Simulation summary

1. monoclinic Cl6 Np1 Tl2 (space group P21/c): r2SCAN+U magnetisation μ0M 0.12 T
2. orthorhombic Pt3 Rh1 (space group Pmmm): DFT-r2SCAN local magnetic moment on Rh 1.02 μ_B